Simulation summary

| Crystal | Symmetry | Case | Method | Result |
|---|---|---|---|---|
| ordered Mg0.125Zn0.875O | Pm, No. 6 | -1.6% uniaxial strain along [010] | rigid-ion Morse (force field) | energy relative to the unstrained cell 0.995 meV/atom; uniaxial stress, positive in tension -1.743 GPa |
| antifluorite sodium selenide | Fm-3m, No. 225 | -1% biaxial strain in the (110) plane | DFT (LDA) | energy relative to the unstrained cell 0.976 meV/atom; mean in-plane stress, positive in tension -0.589 GPa |
| Ga3As2Sb | Cm, No. 8 | +0.8% uniaxial strain along [001] | PET-OMat-S (machine-learned potential) | energy relative to the unstrained cell 0.411 meV/atom; uniaxial stress, positive in tension 0.661 GPa |
| ZrTiO4 | Cmmm | +1% biaxial strain in the (001) plane, other dimensions held | rigid-ion Morse (force field) | energy relative to the unstrained cell 3.989 meV/atom; mean in-plane stress, positive in tension 5.365 GPa |
| HfVSe4 | Pc, No. 7 | +1.5% biaxial strain in the (001) plane | SevenNet-l3i5 (machine-learned potential) | energy relative to the unstrained cell 2.789 meV/atom; mean in-plane stress, positive in tension 1.319 GPa |
| rock-salt PbTe | Fm-3m | +1% biaxial strain in the (001) plane, other dimensions held | GFN1-xTB (tight binding) | energy relative to the unstrained cell 5.656 meV/atom; mean in-plane stress, positive in tension 2.906 GPa |
| spinel ZnCr2S4 | Fd-3m | -2.4% biaxial strain in the (001) plane | CHGNet 0.3.0 (machine-learned potential) | energy relative to the unstrained cell 7.585 meV/atom; mean in-plane stress, positive in tension -2.578 GPa |
| Ni5Te8 | P-3m1, No. 164 | +1.6% biaxial strain in the (11-20) plane, other dimensions held | PET-OMat-S (machine-learned potential) | energy relative to the unstrained cell 4.322 meV/atom; mean in-plane stress, positive in tension 1.901 GPa |